[r²SCAN-D4//ωB97X-D3(BJ)] the gas-phase dissociative electron attachment e⁻ + Zr(NH2)2 → Zr(NH2)⁻ + NH2 (remark: not checked against measurements; a ground state's spin is unsure): thermochemical threshold energy at 0 K = 3.70 eV
[DD-r²SCAN] corundum (Al₂O₃), S incorporated on the O sublattice (S(O)), net spin 0 μB at charge +2 and 1 μB at charge +1 (remark: one charge is never the lowest (negative U); a lower electronic state was found; one vibration describes it poorly; such barriers missed their lab check, and real ones can be far lower): Marcus capture barrier (electron capture at charge +2) = 1.34 eV, classical capture barrier from the configuration-coordinate curves (hole capture at charge +1) = 0.00 eV, Marcus capture barrier (hole capture at charge +1) = 0.01 eV
[ωB97M-V//ωB97X-D3(BJ)] gas-phase ligand exchange between BCl₃ and BH₃ to form BHCl₂ and BH₂Cl (remark: not checked against measurements): transition-state enthalpy at 298 K (relative to the separated reactants, singlet path, step 1 of 2) = -7.8 kJ/mol
[r2SCAN meta-GGA] amorphous In-Ga-Zn-O (In:Ga:Zn = 3:1:1), O atom (bonded to 4 In; 3.38 Å from the defect) at interstitial H (charge -1; as H on metal; nearest metals In at 1.8 Å, Ga at 1.8 Å, In at 3.1 Å, Ga at 3.1 Å and In at 3.4 Å) (remark: such values missed their lab check; a learned potential made the glass; usually not the lowest form at this charge): quadrupole coupling C_Q of ¹⁷O = -2.47 MHz, field-gradient asymmetry η = 0.46
[PBE0-D3(BJ)] gaseous Ga(SiCl3)Cl2: Ga-Si distance (centre to ligand) = 2.385 Å, Ga-Cl distance (centre to ligand) = 2.123 Å, intrinsic atomic orbital charge on the central Ga = 0.57 e, Bader charge on the central Ga = 1.19 e
[r²SCAN with semicore states] amorphous In-Ga-Zn oxide (In:Ga:Zn = 1:2:1), In atom (bonded to 5 O at 2.06 to 2.44 Å), defect-free, quenched sample 1 (remark: such values missed their lab check, which had only other elements; a learned potential made the glass): quadrupole coupling C_Q of ¹¹⁵In = -324 MHz
[LAK on r²SCAN geometries] amorphous InGaZnO₄, O atom (bonded to 2 In and 2 Ga; to 1 In and 2 Ga without the defect; 3.25 Å from the defect) at an O vacancy holding two H (charge +2; as one H on metal and a hydroxyl; the missing O was bonded to 2 Ga and 1 Zn; nearest metals Ga at 1.8 Å, Ga at 1.9 Å, Zn at 2.5 Å, Zn at 3.9 Å and Ga at 3.9 Å) (remark: such values missed their lab check; a learned potential made the glass): quadrupole coupling C_Q of ¹⁷O = -2.92 MHz
[B2GP-PLYP-D3(BJ)//ωB97X-D3(BJ)] the gas-phase ion-pair formation e⁻ + styrene → C8H7⁺ (SMILES [CH]=Cc1ccccc1) (rearranged) + H⁻ + e⁻ (remark: not checked against measurements): thermochemical threshold energy at 0 K = 10.44 eV
[HSE06-D3//r²SCAN+rVV10] O₃ adsorbed on a freestanding MoS₂ monolayer with one S vacancy per 16 top-layer S sites, coverage 0.72 per nm², intact (remark: not checked against measurements; at best metastable, as a reacted form is lower in r2SCAN+rVV10): adsorption energy (negative if bound) = -2.35 eV
[B2GP-PLYP-D3(BJ)//ωB97X-D3(BJ)] gas-phase dissociative ionization e⁻ + HfCp2(NH2)2 → HfCp(NH2)2⁺ + Cp + 2 e⁻ (remark: not checked against measurements): thermochemical threshold energy at 0 K = 9.64 eV
[HSE06 (relaxed in HSE06)] a-In-Zn-O (In:Zn = 2:1) containing an O_i defect, at a site where it rests at charge 0 as a peroxide ion, with O bonded to In at 2.21 Å, In at 2.27 Å, In at 2.27 Å, and O bonded to In at 2.09 Å, In at 2.36 Å, In at 2.64 Å (remark: a learned potential made the glass; not checked against measurements, and a related check on crystals missed; one site in one model): transition level below conduction band (0/-1) = 0.40 eV, transition level below conduction band (-1/-2) = 1.15 eV, transition level above valence band (0/-2) = 1.27 eV, transition level above valence band (0/-1) = 1.65 eV, transition level above valence band (-1/-2) = 0.90 eV
[r²SCAN+rVV10 on rescaled rev-vdW-DF2 geometries] Al in place of one Si atom 4.9 Å below the Ni/Si-terminated NiSi(111) surface, axes b < a < c (remark: the same calculation in rev-vdW-DF2 missed its lab check on pure metals): substitution energy (Al taken from solid Al, Si returned to solid Si) = -0.06 eV
[HSE06 on r²SCAN geometries] amorphous In-Ga oxide (In:Ga = 1:1), In atom (neighbours O at 2.04, 2.16, 2.16 and 2.17 Å; nearest metal Ga at 3.41 Å; 2.03 Å from the defect) at an O vacancy (charge +1; the missing O was bonded to 3 In; nearest metals In at 2.0 Å, In at 2.0 Å, In at 2.4 Å, Ga at 3.2 Å and In at 3.5 Å) (remark: not checked against measurements; a learned potential made the glass; this method's Ga and In couplings were 30 to 70% too small in two measured radicals; the isotropic part lacks core polarization; this form is never the stable one in HSE06): isotropic ¹¹⁵In hyperfine coupling = 1473 MHz, principal ¹¹⁵In hyperfine value (smallest in size) = 1437 MHz, principal ¹¹⁵In hyperfine value (middle in size) = 1443 MHz, principal ¹¹⁵In hyperfine value (largest in size) = 1541 MHz
[rev-vdW-DF2] reaction Si3H8* → SiH3SiH2* + SiH3* on Si-terminated C54-TiSi2(111) precovered with 8.8 Si per nm², 1.36 nm² cell (remark: this method missed its lab check on clean surfaces' barriers; it binds differently on the clean surface): energy of the transition state less that on the clean surface, both relative to the gas = 0.88 eV
[r²SCAN+rVV10] clean Ru(0001), reaction [C6H5N]H* + RuCp2 → [C6H5N]Ru(C5H5)* + CpH (RuCp2 = bis(cyclopentadienyl)ruthenium) at a full inhibitor layer of aniline (bound by aniline → C6H6N* + ½ H2; 1.9 per nm²), 1.57 nm² cell (remark: not checked against measurements): transition-state energy (relative to the separated reactants) = 1.65 eV, activation barrier (from the adsorbed state) = 2.58 eV, reaction energy (from the separated reactants to the adsorbed products) = 0.99 eV, reaction energy (from the separated reactants to the separated products) = -0.04 eV
[rev-vdW-DF2//r²SCAN+rVV10] bare W(110), reaction HfCp(OMe)3 → C8H13HfO3* + H* (by C-H scission; HfCp(OMe)3 = (cyclopentadienyl)trimethoxohafnium) at a full inhibitor layer of aniline (bound by aniline → C6H6N* + ½ H2; 2.0 per nm²), less one molecule per cell,, 1.48 nm² cell (remark: not checked against measurements): transition-state energy (relative to the separated reactants) = -1.94 eV, activation barrier (from the adsorbed state) = 0.60 eV, shift of the transition-state energy by the inhibitor (inhibited less uninhibited surface, each at its best site) = 0.73 eV, reaction energy (from the separated reactants to the adsorbed products) = -2.98 eV
[HSE06 on r²SCAN geometries] amorphous In-Ga-Zn oxide (In:Ga:Zn = 4:1:1), O atom (bonded to 2 In and 2 Zn; to 3 In without the defect; 3.58 Å from the defect) at interstitial H (charge +1; as a hydroxyl; nearest metals Zn at 2.2 Å, Zn at 2.3 Å, In at 2.7 Å, In at 2.7 Å and In at 2.8 Å) (remark: such values missed their lab check; a learned potential made the glass; includes a lasting rearrangement of the glass; the sign means little, as η is near 1): quadrupole coupling C_Q of ¹⁷O = -3.60 MHz
[transition-state theory on r²SCAN+rVV10] Si(001) surface with a 2×1 surface unit cell and H termination, reaction GaCl3(g) + H* → GaCl2* + HCl(g) (exchange with a surface group; the two bonds swap partners) at a surface Ge atom next to Si, 2.36 nm² cell (remark: not checked against measurements): log10 of the rate of crossing the barrier in s⁻¹ (from the gas at 1 Torr, per free site, 400 °C) = -0.8, log10 of the rate of crossing the barrier in s⁻¹ (from the gas at 1 Torr, per free site, 600 °C) = 0.0, log10 of the rate of crossing the barrier in s⁻¹ (from the gas at 1 Torr, per free site, 800 °C) = 0.5, log10 of the rate of crossing the barrier in s⁻¹ (from the gas at 1 Torr, per free site, 1000 °C) = 0.9, log10 of the rate constant of crossing the barrier in s⁻¹ (from the adsorbed state, 400 °C) = 5.4, log10 of the rate constant of crossing the barrier in s⁻¹ (from the adsorbed state, 600 °C) = 7.2
[r2SCAN meta-GGA] vacancy-compensated Ca-doped Hf₀.₅Zr₀.₅O₂ in the antipolar Pbca structure, 3.12% Ca on cation sites, 1.56% V_O on O sites, clamped to the polar phase's (111) plane at 0% biaxial strain, in its own lowest orientation, one quasi-random Zr16Hf15CaO63 cell (remark: not checked against measurements): calculated band gap (counting any defect levels) = 4.35 eV
[LAK with a full core hole on r²SCAN geometries] amorphous In-Ga-Zn-O (In:Ga:Zn = 2:1:2), O atom (of those within 4 Å) whose 1s level changes most at an O vacancy (charge 0) (remark: such values missed their lab check; a learned potential made the glass; some sites may ionize in a larger cell): shift of the onset of the O K-edge absorption (relative to the same atom without the defect, mean over 16 sites) = -0.28 eV, shift of the onset of the O K-edge absorption (relative to the same atom without the defect, lowest of 16 sites) = -1.32 eV, shift of the onset of the O K-edge absorption (relative to the same atom without the defect, highest of 16 sites) = 0.36 eV, scatter (1σ) of the shift of the onset of the O K-edge absorption (over 16 sites) = 0.36 eV, shift of the onset of the O K-edge absorption (relative to the same atom without the defect, mean over the 4 sites where it's bonded to 2 Ga and 1 Zn) = -0.27 eV, shift of the onset of the O K-edge absorption (relative to the same atom without the defect, mean over the 4 sites where it's bonded to 2 In and 2 Zn) = 0.01 eV
[ωB97X-D3(BJ)] the gas-phase addition RuO4 + SiH4 → RuH(O)3(SiH3O): Hirshfeld charge on the Ru in the first reactant = 1.07 e, Si-H distance (reacting bond in the second reactant) = 1.48 Å, Si-H Mayer bond order (reacting bond in the second reactant) = 0.96, Hirshfeld charge on the Si in the second reactant = 0.29 e
[rev-vdW-DF2 on r²SCAN+rVV10 geometries] a-SiOC (9 at.% C, H-free, Si₄₂C₁₀O₆₄ supercell), reaction Si-O + H2 → Si-H + H-O of one molecule with one Si-O bond, at one 1.7 Å bond picked for a low transition state, with the attacked Si bonded to 3 O and 1 C, and the leaving O to 2 Si at an angle of 125° to the bond (remark: not checked against measurements; the glass is a bond-switching model): energy of the molecule beside the bond before it reacts (relative to the free gas and the empty glass) = -0.14 eV
[RPBE ΔSCF on r²SCAN+rVV10 geometries] gaseous dimethylcadmium (CdMe2), C atom (bonded to 3 H and Cd; one of 2 alike), isolated molecule (remark: its lab check passed, but lacked some of these elements): core-level C 1s binding energy (from the vacuum level, calibrated to one measured line) = 289.35 eV, core-level C 1s binding-energy shift (relative to C bonded to 4 H in gaseous CH4) = -1.49 eV
[r²SCAN-D4/SMD//B3LYP-D4] aqueous-phase Si–N bond breaking by HF in silicon nitride modeled by the Si(NH₂)₃-N(SiH₃)₂ cluster, 3 further explicit waters, etchant at 1 mol/L, associative path (remark: this method missed its lab check; in ωB97M-V/SMD it lies below a neighboring minimum, so is no barrier from that side): Gibbs energy of the fifth transition state relative to the separated reactants (Si-N breaks, 25 °C) = 2.2 kJ/mol
[r²SCAN-D4//ωB97X-D3(BJ)] gaseous MoSCl2⁻, quartet, anion of: dichlorosulfidomolybdenum (remark: the doublet is spin-contaminated, so the true gap may differ much): electronic energy of the doublet relative to the quartet = 0.32 eV
[transition-state theory on HSE06-D3(BJ)//r²SCAN+rVV10] bare silicon (001) wafer surface, 2×1 reconstructed, reaction SiH3CH3(g) → SiH2CH3* + H* (dissociative adsorption; SiH2CH3 goes to the Sb atom and H to the Si atom) at the two atoms of one dimer (bare Si and bare Sb), 2.36 nm² cell (remark: r2SCAN+rVV10 missed its lab check on barriers; its electronic state is in doubt): log10 of the rate constant of crossing the barrier in s⁻¹ (from the adsorbed state, 800 °C) = 8.9, log10 of the rate constant of crossing the barrier in s⁻¹ (from the adsorbed state, 1000 °C) = 9.4
[HSE06-D3(BJ)//r²SCAN+rVV10] amorphous Si₃N₄ surface with 4.3 NH₂ nm⁻² and 4.3 NH nm⁻², reaction [C2H3O2]* + RuCpEt(CO)2 → [C2H3O2]Ru(C5H5)Et(CO)* + CO (RuCpEt(CO)2 = dicarbonyl(cyclopentadienyl)(ethyl)ruthenium) at a full inhibitor layer of acetic acid (bound by AcOH + NH2* → C2H3O2* + NH3; 4.3 per nm²), 1.16 nm² cell (remark: not checked against measurements; its edge-sharing tetrahedra may be unusually reactive; one patch of a glass that a learned potential made; the slab has a lower form): reaction energy (from the separated reactants to the adsorbed products) = 1.02 eV
[HISS] monoclinic ordered Hf₀.₅Zr₀.₅O₂ (space group Pc), Mn incorporated on the Hf sublattice (Mn(Hf)), net spin 3 μB at charge 0 and 4 μB at charge -1 (remark: the host also self-traps holes; such values missed their lab check): vertical emission energy if radiative (hole capture at charge -1) = 0.60 eV, vertical photoionization energy (hole release from charge 0) = 3.71 eV
[PBEsol ΔSCF on r²SCAN+rVV10 geometries] clean m-HfO₂(-111), N atom (in C3H8N; bonded to 2 C, and to Hf of the surface) of the adsorbed product of the step Hf(NEtMe)4 → Hf(NEtMe)3* + NEtMe*, coverage 0.76 per nm² (remark: not checked against measurements; the product may have lower forms): core-level N 1s binding-energy shift (relative to N bonded to 2 C and Hf in gaseous Hf(NEtMe)4) = -0.77 eV
[r²SCAN+rVV10//rev-vdW-DF2] SiHN(CH₃)₂ on the Mo/Si-terminated (110) surface of tetragonal MoSi₂ (remark: the same calculation in rev-vdW-DF2 missed its lab check): formation energy (against CH4(g), NH3(g), SiH4(g) and H2(g)) = 0.38 eV
[r²SCAN+rVV10] one Zn adatom on free-standing graphene with a ring vacancy, i.e. six atoms of one hexagon missing, where it lands: Bader charge of Zn = 0.85 e, Hirshfeld moment of Zn = 0.00 μB, net spin moment = 0 μB, shortest Zn-C distance = 1.96 Å
[PBE0-D3(BJ)//ωB97X-D3(BJ)] gaseous Fe(NO)2, name: dinitrosyliron (remark: not checked against measurements; a species has a lower electronic state than the one used; the ion may have a lower form): adiabatic electron affinity = 0.96 eV, anion vertical detachment energy = 1.80 eV